First-principles data

bare GaN(10-10) surface, surface Ga atom (bonded to 3 N, and to O of the adsorbate; level with the adsorbate-free surface's top heavy atom) beside reacted acetic acid (split into C2H3O2 (on Ga) and H (on N)), θ = 1.01 nm⁻² by r2SCAN ΔSCF on r2SCAN+rVV10 geometries (remark: its lab check passed, but had no case like this; its calibration, in a metal, may not carry over; other products may be lower) → core-level Ga 2p3/2 binding energy (from the vacuum level of the adsorbate-free surface, calibrated to one measured line) 1121.86 eV
amorphous InGaZnO4 with 6.9 OH groups/nm², surface Ga atom (bonded to 4 O, and to N of the adsorbate; 0.8 Å below the adsorbate-free surface's top heavy atom; one of 2 alike) beside intact adsorbed ZrCp(NMe2)3, θ = 0.86 nm⁻² by PBEsol ΔSCF on r2SCAN+rVV10 geometries (remark: its lab check passed, but had no case like this; one small patch, and a learned potential made the glass; the surface is metastable, as it has a lower form; its calibration, in a metal, may not carry over; at best metastable, as a reacted form is lower) → core-level Ga 2p3/2 binding energy (from the vacuum level of the adsorbate-free surface, calibrated to one measured line) 1121.72 eV
SiO2 (amorphous, dried, strained and exposed Si, free OH: 1.4/nm²), Ga atom (in C4H10Ga; bonded to 2 C, and to O of the surface) of reacted GaEt3 (split into C4H10Ga (on O) and C2H5 (on Si)), θ = 0.69 nm⁻² by r2SCAN ΔSCF on r2SCAN+rVV10 geometries (remark: its lab check passed, but had no case like this; one small patch, and a learned potential made the glass; the surface is metastable, as it has a lower form; its calibration, in a metal, may not carry over; other products may be lower) → core-level Ga 2p3/2 binding energy (from the vacuum level of the adsorbate-free surface, calibrated to one measured line) 1123.26 eV
clean (001)-oriented C54 TiSi2 surface, Ga atom (in C4H10Ga; bonded to 2 C, and to 2 Si and 2 Ti of the surface) of reacted GaEt3 (split into C4H10Ga (on Si and Ti) and C2H5 (on Si and Ti)), θ = 0.64 nm⁻² by r2SCAN ΔSCF on r2SCAN+rVV10 geometries (remark: its lab check passed, but had no case like this; the thin slab distorts; the surface is metastable, as it has a lower form; its calibration, in a metal, may not carry over; other products may be lower) → core-level Ga 2p3/2 binding energy (from the Fermi level, calibrated to one measured line) 1116.58 eV